Simulation summary

Task: estimate the HSE06-D3(BJ)//r2SCAN+rVV10 result for the reaction AsH2C(CH3)3(g) → AsHC(CH3)3* + H* (dissociative adsorption) at two neighbouring atoms of a step's edge (bare Si and bare Si) on otherwise H-covered Si(001)-2×1 with unrebonded SB steps (4.73 nm² cell) (remark: not checked against measurements).
Answer: precursor-state adsorption energy before reaction (negative = bound) -1.42 eV and reaction energy ΔE, separated reactants → product -2.74 eV